Task: estimate the r²SCAN with semicore states result for a Zn atom (bonded to 5 O at 1.89 to 2.33 Å) in a-InGaZnO<sub>4</sub> obtained at a quenching rate of 3 K ps⁻¹ (sample 5, generated by quenching, no defect introduced) (remark: such values missed their lab check; a learned potential made the glass).
Answer: quadrupole coupling C_Q of ⁶⁷Zn -31.8 MHz